Computed values

[DFT-PBEsol] SrMg2P2O8 (R-3) (remark: doubtful): directionally averaged hole effective mass (harmonic mean) = 2.304 m₀